Calculated properties

Task: estimate the DFT-HSE06 result for a substitutional Ce impurity at the Mo site in 2H-molybdenum(IV) sulfide (using elemental reference phases for the atomic chemical potentials) (remark: a hybrid suits this metal reservoir poorly; not checked against measurements).
Answer: formation energy with Fermi level in mid gap 0.10 eV and most stable charge with Fermi level in mid gap -1 e

Task: estimate the DFT-HSE06 result for interstitial Ar in zinc-blende GaP (F-43m) (with the pure elements as reservoirs) (remark: a lower state may be missing; not checked against measurements).
Answer: formation energy with Fermi level in mid gap 5.99 eV, most stable charge with Fermi level in mid gap 0.00 e, formation energy with Fermi level at valence band top (charge +2) 4.64 eV and formation energy with Fermi level at valence band top (charge 0) 5.99 eV